Simulation summary

rhombohedral Br$_6$Ga$_2$Pb [R3], -4.5% equibiaxial strain in (0001) / rVV10 / lowest Γ-point phonon frequency excluding acoustic modes (imaginary reported as negative) 21.54 1/cm
orthorhombic BaMo$_2$O$_4$ [Cmcm] / PET-OMat-S (machine-learned potential) (remark: doubtful: it relaxed to a cell whose proportions differ from the given one's by over 8%) / cell volume per atom 14.4 A^3/atom
tetragonal NiPt$_2$Ru$_5$ [I4/mmm] / optB86b-vdW / density of states within about 0.2 eV of the Fermi energy 1.308 states/eV per atom
orthorhombic Ca$_3$F$_2$Ge [Cmcm] / PET-MAD-S 1.6 (machine-learned potential) / lowest Γ-point phonon frequency excluding acoustic modes (imaginary reported as negative) 77.30 1/cm
tetragonal Br$_4$Cl$_2$TeTl$_2$ [I4/m] / r2SCAN / calculated minimum direct band gap 2.610 eV
trigonal CuF$_6$LiSr [P312], ε = +2.25% along [1$\bar{1}$00], all other strain components zero / HSE06 / mean NN distance 1.967 Å / shortest bond length from F to its first coordination sphere 1.887 Å / longest F–neighbour distance in the first coordination sphere 2.064 Å
Rb2TiCl6 [P-3m1] / PBEsol / lowest Γ-point phonon frequency excluding acoustic modes (imaginary reported as negative) 48.00 1/cm / average ε$_∞$ 3.542 / long-wavelength refractive index n$_∞$ averaged over polarisation directions 1.882 / optical birefringence (extraordinary minus ordinary) -0.012
orthorhombic Cd$_5$S$_4$Se$_2$Zn [Pmm2] / SevenNet-0 (machine-learned potential) / cell volume per atom 26.3 A^3/atom
1T-VSe2 [P-3m1], +1.6% biaxial strain in the (0001) plane / rVV10 / cell volume per atom 21.1 A^3/atom
tetragonal AlCuIn$_4$Te$_8$ [P$\bar{4}$2m] / LDA (remark: doubtful: the gap is so narrow that the bands may be inverted) / hole effective mass (harmonic mean over directions) 0.154 m₀
tetragonal Co$_4$MoTi$_5$ [P4/mmm], -0.75% equibiaxial strain in (110) / PBEsol / density of states within about 0.2 eV of the Fermi energy 0.983 states/eV per atom / E$_{strained}$ − E$_{unstrained}$ 1.073 meV/atom / half-trace of the in-plane stress tensor (compression negative) -2.021 GPa
orthorhombic CoCuPd$_8$ [Cmmm], at p = 3 GPa / LDA / net spin moment 0.39 μB/atom
trigonal Al$_3$As$_2$P [P3m1], +2.4% equibiaxial strain in (0001) / DD-r²SCANH / calculated minimum direct band gap 2.794 eV
monoclinic Te$_4$TiZr [P2/m], -1.2% equibiaxial strain in (100) / rVV10 / E$_{strained}$ − E$_{unstrained}$ 2.352 meV/atom / half-trace of the in-plane stress tensor (compression negative) -1.003 GPa
rhombohedral Au$_3$Mo [R$\bar{3}$m], constrained to the MoPd$_3$ lattice / r2SCAN / density of states within about 0.2 eV of the Fermi energy 0.581 states/eV per atom / average electron speed at the Fermi level 5.875 10⁵ m/s
Ga4AlN2As3 [R3m], +0.5% biaxial strain in the (0001) plane / LDA / density of states within about 0.2 eV of the Fermi energy 0.112 states/eV per atom / E$_{strained}$ − E$_{unstrained}$ 0.482 meV/atom / half-trace of the in-plane stress tensor (compression negative) 0.894 GPa
trigonal CdGa$_2$Pt$_2$ [P$\bar{3}$m1] / SCAN (remark: doubtful: it includes the strain energy of another functional's geometry) / ΔH$_f$ -0.56 eV atom⁻¹
rhombohedral AgLaTe$_2$ [R$\bar{3}$m] / rev-vdW-DF2 / cell volume per atom 30.9 A^3/atom
monoclinic SSe$_3$Te$_4$Zr$_4$ [Cm] / rVV10 / cell volume per atom 28.7 A^3/atom
tetragonal CGeLaSiW$_2$ [P4mm] / LDA / calculated band gap 0.00 eV
cubic Ba$_4$Po$_3$Te [Pm$\bar{3}$m] / r2SCAN / ε$_s$ 12.3
tetragonal O$_4$RhV [I4$_1$md] / r²SCAN+rVV10 / ΔH$_f$ -1.88 eV atom⁻¹
rhombohedral GeMgTe$_2$ [R$\bar{3}$m] / PET-OMat-S (machine-learned potential) / Hill shear modulus 26.69 GPa / E$_{VRH}$ 67.25 GPa / C$_{11}$ 82.73 GPa / C$_{12}$ 25.17 GPa / C$_{13}$ 32.20 GPa / C$_{33}$ 75.47 GPa
Zr3SeS2 [R32] / HSE06 / Hill shear modulus 92.63 GPa / E$_{VRH}$ 229.0 GPa / highest phonon frequency at q = 0 for the cell used in the calculation 327.4 1/cm / energy relative to the composition-weighted average of ZrS and ZrSe in their P$\bar{6}$m2 forms 20.95 meV/atom / isotropic Poisson ratio (VRH) 0.236 / v$_L$ (polycrystal) 6.521 km/s